Computed values

Q: What does DFT (r2SCAN) give for Ca2Cu5Au5 (space group Pmmm)?
A: The reflectance at 450 nm is 52 %, the reflectance at 550 nm is 61 %, the reflectance at 633 nm is 69 % and the reflectance at 650 nm is 71 %.

Q: What does DFT (r2SCAN) give for tetragonal BaMgGaGe2 (space group I-4m2, tetragonal)?
A: The C11 is 90.4 GPa, the C12 is 25.8 GPa, the C13 is 39.7 GPa, the C33 is 52.3 GPa, the C44 is 25.0 GPa and the C66 is 34.3 GPa.

Q: What does r2SCAN+rVV10 give for Y4Bi2AsS (space group P2/m)?
A: The L* value is 65, the colour parameter a* is 1, the CIE 1976 b* coordinate is -5 and the C* is 5.

Task: estimate the r2SCAN shifted to the HSE06 gap result for orthorhombic La2TiS5 (space group Pnma, orthorhombic).
Answer: na(589 nm) 3.38, n (E ∥ b, λ = 589 nm) 3.67 and refractive index at 589 nm for light polarized along c 3.45